{"formula": "trigonal YGaO3", "sg": "P3m1", "xc": "MACE-MPA-0+D3(BJ) (machine-learned potential)", "wavenumber of the lowest-lying optical phonon at the Brillouin zone centre (negative if imaginary) [cm⁻¹]": 103.2}
{"formula": "orthorhombic MgCoO2", "sg": "Pmc21", "xc": "rigid-ion Morse (force field)", "remark": "not the ground state", "cell volume per atom [Å³/atom]": 12.0}
{"formula": "CdCl2-type NiCl2", "sg": "R-3m", "case": "-1% biaxial strain in the (0001) plane", "xc": "DFT (LDA)", "wavenumber of the lowest-lying optical phonon at the Brillouin zone centre (negative if imaginary) [cm⁻¹]": 185.8}
{"formula": "monoclinic ZnSnO3", "sg": "C2/m", "case": "-3% uniaxial strain along [001]", "xc": "PW91", "strain energy [meV atom⁻¹]": 3.201, "σ_uniaxial (tensile > 0) [GPa]": -2.584}
{"formula": "tetragonal InAgHf2O6", "sg": "I-42m", "xc": "DFT-PBE", "cell volume per atom [Å³/atom]": 12.9}
{"formula": "cubic BaSrTi2O6", "sg": "Fm-3m", "xc": "DFT (LDA)", "CBM effective mass [m_e]": 0.55}
{"formula": "tetragonal SrSnTi2O6", "sg": "P4/mmm", "xc": "MACE-MPA-0 (machine-learned potential)", "wavenumber of the lowest-lying optical phonon at the Brillouin zone centre (negative if imaginary) [cm⁻¹]": -173.4}
{"formula": "2H-WSe2", "sg": "P63/mmc", "case": "+2% biaxial strain in the (0001) plane, other dimensions held", "expt.": "WSe2 (P63/mmc): band gap 1.2 eV (n-type)", "xc": "GW (G0W0@LDA)", "remark": "doubtful", "calculated band gap [eV]": 0.43}
{"formula": "monoclinic ordered WSe1.5S0.5", "sg": "Pm", "xc": "r²SCAN+D3(BJ)", "cell volume per atom [Å³/atom]": 20.0}
{"formula": "hexagonal WP", "sg": "P-6m2", "case": "at 2.5 GPa", "xc": "DFT-r2SCAN", "density of states within about 0.2 eV of the Fermi energy [states/eV per atom]": 0.360, "mean magnitude of the group velocity on the Fermi surface [10⁵ m/s]": 7.033}
{"formula": "rhombohedral Gd2SeP", "sg": "R-3m", "case": "+1.5% biaxial strain in the (0001) plane, other dimensions held", "xc": "PET-OMat-S (machine-learned potential)", "strain energy [meV atom⁻¹]": 5.610, "mean in-plane stress (negative in compression) [GPa]": 2.373}
{"formula": "hexagonal WNbSb2", "sg": "P-6m2", "xc": "MACE-MPA-0 (machine-learned potential)", "remark": "doubtful: it relaxed to a cell whose proportions differ from the given one's by over 8%", "bulk elastic modulus [GPa]": 150}
{"formula": "LaSi2NbO8", "sg": "I-4m2", "case": "+0.75% biaxial strain in the (001) plane", "xc": "PET-OMat-S (machine-learned potential)", "cell volume per atom [Å³/atom]": 12.3}
{"formula": "breithauptite (NiSb)", "case": "+2% uniaxial strain along [0001], other dimensions held", "xc": "DFT-r2SCAN", "mean nearest-neighbour distance [Å]": 2.617, "minimum first-shell distance around Sb [Å]": 2.617, "maximum first-shell bond length around antimony [Å]": 2.617}
{"formula": "tetragonal Pb2CdF6", "sg": "I4/mmm", "xc": "SevenNet-0 (machine-learned potential)", "remark": "without LO-TO splitting", "highest optical phonon frequency at Γ [cm⁻¹]": 387}
{"formula": "spinel FeCr2S4", "sg": "Fd-3m", "case": "at 10 GPa", "xc": "DFT-PBEsol", "remark": "doubtful: the average over energy may be far from the value at the Fermi level itself, and can even change the other way", "density of states within about 0.4 eV of the Fermi energy [states/eV per atom]": 0.546, "spin polarization ratio near the Fermi energy [%]": 71.44}
{"formula": "β-Ge3N4", "xc": "DFT-PBE", "CBM effective mass [m_e]": 0.23}
{"formula": "rhombohedral ordered Sn0.1Ge0.7Si0.2", "sg": "R3m", "xc": "DFT-PBE", "density of states within about 0.2 eV of the Fermi energy [states/eV per atom]": 0.051}
{"formula": "tetragonal LaYCu2Sb4", "sg": "P4mm", "xc": "revPBE", "remark": "doubtful: it includes the strain energy of another functional's geometry", "heat of formation [eV per atom]": -0.64}
{"formula": "rhombohedral Al2CS", "sg": "R3m", "xc": "DFT-PBEsol", "wavenumber of the lowest-lying optical phonon at the Brillouin zone centre (negative if imaginary) [cm⁻¹]": 143.4}
{"formula": "tetragonal CdPbO2", "sg": "P4mm", "xc": "r²SCAN+rVV10", "heat of formation [eV per atom]": -1.05}
{"formula": "monoclinic MgZnZr2O6", "sg": "Cm", "xc": "DFT-PBEsol", "remark": "doubtful", "CBM effective mass [m_e]": 0.86}
{"formula": "Sr2InVO6", "sg": "P4/mmm", "xc": "PET-OMAD-S (machine-learned potential)", "cell volume per atom [Å³/atom]": 12.7}
{"formula": "trigonal ordered Al0.5Ga0.5N", "sg": "P3m1", "xc": "PBEsol+SOC", "calculated band gap [eV]": 2.91}